At the transition-state theory on optB88-vdW//r2SCAN+rVV10 level, the reaction O-H* + HfCp(OMe)3 → O-Hf(OMe)3* + CpH (HfCp(OMe)3 = (cyclopentadienyl)trimethoxohafnium) at a full inhibitor layer of butanethiol (bound by BuSH + OH* → C4H9S* + H2O; 3.3 per nm²), less one molecule per cell, on amorphous HfO2 with 6.7 OH per nm² (1.19 nm² cell, gas at 10 Pa) (remark: not checked against measurements; one patch of a glass that a learned potential made; with estimated vibrations) shows a log10 of the rate constant from the adsorbed state in s⁻¹ at 250 °C of -1.2.
According to transition-state theory on optB88-vdW//r2SCAN+rVV10, the reaction Ta(NMe2)5 → Ta(NMe2)4* + NMe2* (Ta(NMe2)5 = pentakis(dimethylamido)tantalum) at a full inhibitor layer of (dimethylamino)trimethylsilane (bound by SiMe3(NMe2) → SiC5H14N* + ½ H2; 2.0 per nm²), less one molecule per cell, on clean W(110) surface (cell footprint 1.48 nm², gas pressure set to 10 Pa) (remark: not checked against measurements; its electronic state is in doubt; the top may be a constrained point on the way into the layer; with estimated vibrations) has a log10 of the rate constant from the adsorbed state in s⁻¹ at 250 °C of 0.4.
At the transition-state theory on HSE06-D3(BJ)//r2SCAN+rVV10 level, the reaction O-H* + MoCl5 → O-MoCl4* + HCl at a full inhibitor layer of phenol (bound by phenol + OH* → C6H5O* + H2O; 4.1 per nm²), less one molecule per cell, on amorphous SiO2 with 4.1 OH per nm² (1.45 nm² cell, gas at 10 Pa) (remark: not checked against measurements; one patch of a glass that a learned potential made; the slab has a lower form; with estimated vibrations) shows a log10 of the rate constant from the adsorbed state in s⁻¹ at 400 °C of -5.9.
According to transition-state theory on rev-vdW-DF2//r2SCAN+rVV10, the reaction [C6H5N]H* + SiH2(NEt2)2 → [C6H5N]SiH2(NEt2)* + HNEt2 (SiH2(NEt2)2 = bis(diethylamino)silane) at a full inhibitor layer of aniline (bound by aniline → C6H6N* + ½ H2; 5.4 per nm²), less one molecule per cell, on clean Cu(111) surface (cell footprint 1.48 nm², gas pressure set to 10 Pa) (remark: not checked against measurements; a higher saddle may lie on the way; an unconfirmed saddle; with estimated vibrations) has a log10 of the rate constant from the adsorbed state in s⁻¹ at 250 °C of -10.6.